Computed values

## TiMoRu2P2 [P21/m], (100) surface
PET-MAD, on structures that it relaxed and DFT didn't results
remark: on (100), nearest to Ti
MLIP activation barrier Ea for N₂ dissociation from the gas phase at MLIP-optimized geometries: 0.11 eV
activation energy for N₂* dissociation (ML potential energies and geometries): 1.34 eV
energy of the N₂ dissociation transition state, optimised and evaluated with a machine-learned interatomic potential: 0.11 eV

## ScRuSi(101) slab [Pnma, #62]
PET-MAD (on structures that it relaxed, not DFT) results
MLIP activation barrier Ea for N₂ dissociation from the gas phase at MLIP-optimized geometries: 0.15 eV
activation energy for N₂* dissociation (ML potential energies and geometries): 1.47 eV

## CaRuP(001) slab [P4/nmm, #129]
PET-MAD (on structures that it relaxed, not DFT) results
MLIP activation barrier Ea for N₂ dissociation from the gas phase at MLIP-optimized geometries: 1.32 eV
activation energy for N₂* dissociation (ML potential energies and geometries): 1.68 eV

## Y₃CuAg₂In₃(112̄1) slab [P6̄2m, #189]
PET-MAD, on structures that it relaxed and DFT didn't results
remark: on the YAg side of (11−21), nearest to Y
MLIP activation barrier Ea for N₂ dissociation from the gas phase at MLIP-optimized geometries: 0.03 eV
activation energy for N₂* dissociation (ML potential energies and geometries): 0.87 eV
co-adsorption energy of neighbouring N₂ fragments from a machine-learning interatomic potential at its own optimised geometries: -1.50 eV

## Mo2AlB2 [P4/mbm], (110) surface
PET-MAD, on structures that it relaxed and DFT didn't results
remark: on the Mo side of (110), with the saddle 0.23 eV below the gas
MLIP activation barrier Ea for N₂ dissociation from the gas phase at MLIP-optimized geometries: 0.00 eV

## LiZr2Os3Si3 [Amm2], (131) surface
PET-MAD, on structures that it relaxed and DFT didn't results
remark: on the Si side of (131), with the saddle 0.21 eV below the gas
MLIP activation barrier Ea for N₂ dissociation from the gas phase at MLIP-optimized geometries: 0.00 eV

## DyCo₂B₂(001) slab [I4/mmm, #139]
PET-MAD (on structures that it relaxed, not DFT) results
MLIP activation barrier Ea for N₂ dissociation from the gas phase at MLIP-optimized geometries: 0.44 eV

## CaRu₆P₄(101̄1) slab [P6̄m2, #187]
PET-MAD (on structures that it relaxed, not DFT) results
MLIP activation barrier Ea for N₂ dissociation from the gas phase at MLIP-optimized geometries: 0.09 eV
activation energy for N₂* dissociation (ML potential energies and geometries): 1.33 eV

## DyScNi₄(100) slab [F4̄3m, #216]
PET-MAD (on structures that it relaxed, not DFT) results
MLIP activation barrier Ea for N₂ dissociation from the gas phase at MLIP-optimized geometries: 0.00 eV
activation energy for N₂* dissociation (ML potential energies and geometries): 1.24 eV

## NdMg₂Ni(010) slab [Cmcm, #63]
PET-MAD, on structures that it relaxed and DFT didn't results
remark: on (010), with the saddle 1.22 eV below the gas
MLIP activation barrier Ea for N₂ dissociation from the gas phase at MLIP-optimized geometries: 0.00 eV

## V₃GaN(130) slab [Cmcm, #63]
PET-MAD, on structures that it relaxed and DFT didn't results
remark: on (130), nearest to V
MLIP activation barrier Ea for N₂ dissociation from the gas phase at MLIP-optimized geometries: 0.12 eV
activation energy for N₂* dissociation (ML potential energies and geometries): 0.87 eV
energy of the N₂ dissociation transition state, optimised and evaluated with a machine-learned interatomic potential: 0.12 eV
co-adsorption energy of neighbouring N₂ fragments from a machine-learning interatomic potential at its own optimised geometries: -2.41 eV

## ReMn₂Rh₃(001) slab [P4/mmm, #123]
PET-MAD (on structures that it relaxed, not DFT) results
MLIP activation barrier Ea for N₂ dissociation from the gas phase at MLIP-optimized geometries: 0.00 eV
activation energy for N₂* dissociation (ML potential energies and geometries): 0.43 eV

## ZrWRu₂P₂(101) slab [P2₁/m, #11]
PET-MAD, on structures that it relaxed and DFT didn't results
remark: on (101), nearest to Ru and Zr
MLIP activation barrier Ea for N₂ dissociation from the gas phase at MLIP-optimized geometries: 0.61 eV
activation energy for N₂* dissociation (ML potential energies and geometries): 1.85 eV
energy of the N₂ dissociation transition state, optimised and evaluated with a machine-learned interatomic potential: 0.61 eV
co-adsorption energy of neighbouring N₂ fragments from a machine-learning interatomic potential at its own optimised geometries: -0.71 eV

## Th₂RuPdSb₄(101) slab [P4̄m2, #115]
PET-MAD, on structures that it relaxed and DFT didn't results
remark: on the second side of (101), nearest to Ru and Sb
MLIP activation barrier Ea for N₂ dissociation from the gas phase at MLIP-optimized geometries: 0.46 eV
activation energy for N₂* dissociation (ML potential energies and geometries): 1.28 eV
energy of the N₂ dissociation transition state, optimised and evaluated with a machine-learned interatomic potential: 0.46 eV
co-adsorption energy of neighbouring N₂ fragments from a machine-learning interatomic potential at its own optimised geometries: -0.30 eV

## ErNiC₂(111) slab [Amm2, #38]
PET-MAD (on structures that it relaxed, not DFT) results
MLIP activation barrier Ea for N₂ dissociation from the gas phase at MLIP-optimized geometries: 1.26 eV
activation energy for N₂* dissociation (ML potential energies and geometries): 2.34 eV

## LaRu₂SiN(112) slab [Cmcm, #63]
PET-MAD, on structures that it relaxed and DFT didn't results
remark: on (112), nearest to Ru and Si
MLIP activation barrier Ea for N₂ dissociation from the gas phase at MLIP-optimized geometries: 0.73 eV
activation energy for N₂* dissociation (ML potential energies and geometries): 1.71 eV
energy of the N₂ dissociation transition state, optimised and evaluated with a machine-learned interatomic potential: 0.73 eV
co-adsorption energy of neighbouring N₂ fragments from a machine-learning interatomic potential at its own optimised geometries: -1.07 eV